| Formula | Case | Theory | Zero-point energy [eV] | Lowest harmonic wavenumber [cm-1] | Highest harmonic wavenumber [cm-1] |
|---|---|---|---|---|---|
| gaseous Y(vinyl)Cl2 | name: dichloro(vinyl)yttrium | ωB97X-D3(BJ) | 1.156 | 33 | 3197 |